* Ba2CoN2(0 1 0) surface [C2/m, no. 12], 11.2 Å slab: r2SCAN (remark: doubtful: the cells may be in different spin or electronic states, so their differences needn't come from the stated change) DOS within ~0.2 eV of EF 0.375 states/eV per atom, spin polarisation near the Fermi level -40.16 %, largest atomic spin magnetic moment 1.118 Bohr magnetons
* AlHf5Sn2 [C2/c, no. 15]: r2SCAN lattice constant a 12.33 Å, b-axis length 11.03 Å, lattice parameter c 5.516 Å
* IrLaSn(10-10) surface [P-62m, no. 189], 6.4 Å slab: PBEsol calculated E_gap 0.00 eV
* KLi2RbTe2 [P4mm, no. 99]: PET-OMat-S (machine-learned potential) B0 19 GPa
* Au14InPd [Amm2, no. 38], neutral Au vacancy (site 1 of 7), calculated in a cell of 32 atoms: HSE06 DOS within ~0.4 eV of EF 0.225 states/eV per atom
* Cu4PtRh(1 1 0) surface [P4/mmm, no. 123], 3.8 Å slab: PET-MAD-S 1.6 (machine-learned potential) surface formation energy 1.96 J m⁻²
* Sr2SCl2 [C2/m]: PET-OMat-S+D3(BJ) (machine-learned potential) VRH shear modulus G 13.24 GPa, Young's modulus E in the Hill approximation 33.52 GPa, polycrystalline Poisson's ratio ν (Hill average) 0.266
* CoCuSn4(1 0 1) surface [P4/mmm, no. 123], 7.2 Å slab: r2SCAN mean distance to the closest neighbouring atom 2.656 Å, slab thickness d between the centres of the outermost atoms 5.507 Å, shortest interatomic distance 2.607 Å
* KO3Ta [Pm-3m, no. 221], S-on-O substitution, sublattice concentration 1/24: r2SCAN+rVV10 calculated maximum gap around the Fermi energy 2.266 eV, calculated energy separation between the highest filled and lowest empty states 2.266 eV [observed: KO3Ta (Pm-3m): band gap = 3.5 eV (n-type)]
* P4Pa3 [I-43d, no. 220]: revTPSS DOS within ~0.4 eV of EF 1.310 states/eV per atom
* Mg3Pd4Al [I4/mmm], neutral Pd-on-Mg antisite (14-fold site), 32-atom cell: PBEsol DOS within ~0.4 eV of EF 0.379 states/eV per atom
* ordered InP0.2As0.8 [I4/mmm, no. 139]: PET-MAD-S 1.6 (machine-learned potential) E_form -0.13 eV atom⁻¹